According to PBEsol on r²SCAN geometries, one impact of a neutral 50 eV Ar atom on Si(111) surface terminated by one H per top-layer Si, after replacement of 5.2 per nm² of the H by F (at normal incidence onto a 0 K slab, aimed 0.1 Å from the highest Si, flight line 0.10 Å from H (height 1.5 Å above the top) and 0.10 Å from Si (at the top)) (remark: not checked against measurements; one trajectory, not a mean) has a lasting change in total energy on going from the undisturbed target and free incident particle to the relaxed target plus any departed particles at rest of 8.62 eV.